Task: estimate the ωB97M-V//ωB97X-D3(BJ) result for the process CrOBr3(g) + e⁻ → CrOBr2(g) + Br⁺(g) + 2e⁻ (remark: not checked against measurements; unsure, as CCSD(T) disagrees).
Answer: thermochemical threshold Eth(0 K) 13.05 eV

Task: estimate the ωB97M-V//ωB97X-D3(BJ) result for the gas-phase dissociative electron attachment e⁻ + FeOBr → FeO + Br⁻ (remark: not checked against measurements; the double hybrid and the other functionals disagree).
Answer: thermochemical threshold Eth(0 K) 0.07 eV

Task: estimate the ωB97M-V//ωB97X-D3(BJ) result for the gas-phase dissociative electron attachment e⁻ + NbCl5(NH3) → NbCl5⁻ + NH3 (remark: not checked against measurements).
Answer: thermochemical threshold Eth(0 K) -2.32 eV

Task: estimate the CCSD(T)//ωB97X-D3(BJ) result for e + TaOCl → O + TaCl+ + 2e (dissociative ionization, gas phase) (remark: not checked against measurements; a large triples correction; a ground state's spin is unsure; lacks the spin-orbit correction).
Answer: thermochemical threshold Eth(0 K) 15.41 eV

Task: estimate the PBE0-D3(BJ)//ωB97X-D3(BJ) result for the gas-phase ion-pair formation e⁻ + SnPhCl3 → SnCl3⁻ + Ph⁺ + e⁻ (remark: not checked against measurements).
Answer: thermochemical threshold Eth(0 K) 7.41 eV

Q: What does PBE0-D3(BJ)//ωB97X-D3(BJ) give for the reaction SiCl2(C2H4)(g) + e⁻ → SiCl(C2H4)(g) + Cl⁻(g) (remark: not checked against measurements)?
A: The thermochemical threshold Eth(0 K) is 0.99 eV.

Q: What does B2GP-PLYP-D3(BJ)//ωB97X-D3(BJ) give for the dissociative attachment process e + PH2 → H + PH⁻ in the gas phase (remark: not checked against measurements)?
A: The thermochemical threshold Eth(0 K) is 2.29 eV.

Q: What does r²SCAN-D4//ωB97X-D3(BJ) give for the gas-phase ion-pair formation e⁻ + GeMeCl2 → GeCl2⁻ + CH3⁺ + e⁻ (remark: not checked against measurements)?
A: The thermochemical threshold Eth(0 K) is 9.86 eV.

Q: What does ωB97M-V//ωB97X-D3(BJ) give for the gas-phase dissociative electron attachment e⁻ + SiFClBrI → SiFBrI + Cl⁻ (remark: not checked against measurements)?
A: The thermochemical threshold Eth(0 K) is 1.08 eV.

Task: estimate the B2GP-PLYP-D3(BJ)//ωB97X-D3(BJ) result for the gas-phase dissociative electron attachment e⁻ + ZnEt(OMe) → ZnEt + OCH3⁻ (remark: not checked against measurements).
Answer: thermochemical threshold Eth(0 K) 2.16 eV

Task: estimate the ωB97M-V//ωB97X-D3(BJ) result for the gas-phase dissociative ionization e⁻ + TiCpMe2 → TiMe2 + Cp⁺ + 2 e⁻ (remark: not checked against measurements; unsure, as CCSD(T) disagrees).
Answer: thermochemical threshold Eth(0 K) 12.42 eV

Q: What does r²SCAN-D4//ωB97X-D3(BJ) give for the gas-phase dissociative electron attachment e⁻ + HfBr(NMe2) → Hf(NMe2) + Br⁻ (remark: not checked against measurements; the spin-orbit correction may lower a closed shell slightly too much)?
A: The thermochemical threshold Eth(0 K) is 1.34 eV.

Task: estimate the PBE0-D3(BJ)//ωB97X-D3(BJ) result for the gas-phase dissociative ionization e⁻ + Hf(MeCp)(NMe2)2 → Hf(MeCp)(NMe2)⁺ (rearranged) + NMe2 + 2 e⁻ (remark: not checked against measurements).
Answer: thermochemical threshold Eth(0 K) 9.15 eV

Task: estimate the B2GP-PLYP-D3(BJ)//ωB97X-D3(BJ) result for the gas-phase ion-pair formation e⁻ + Fe(CO)3(OH2) → Fe(CO)3⁻ + H2O⁺ + e⁻ (remark: not checked against measurements; spin-contaminated; a ground state's spin is unsure).
Answer: thermochemical threshold Eth(0 K) 11.30 eV

Task: estimate the B2GP-PLYP-D3(BJ)//ωB97X-D3(BJ) result for the gas-phase ion-pair formation e⁻ + InMe2(PH3) → InMe(PH3)⁺ + CH3⁻ + e⁻ (remark: not checked against measurements).
Answer: thermochemical threshold Eth(0 K) 7.91 eV

Task: estimate the B2GP-PLYP-D3(BJ)//ωB97X-D3(BJ) result for the gas-phase ion-pair formation e⁻ + InMe(CF3) → InMe⁺ + CF3⁻ + e⁻ (remark: not checked against measurements).
Answer: thermochemical threshold Eth(0 K) 6.76 eV